{"compound": "Zr2PTe2", "space_group": "R-3m", "method": "r2SCAN+D4", "crystallographic density Dx [g/cm3]": 6.12, "energy relative to the most stable decomposition products [meV/atom]": -22, "DOS at the Fermi level [per eV per atom]": 0.33}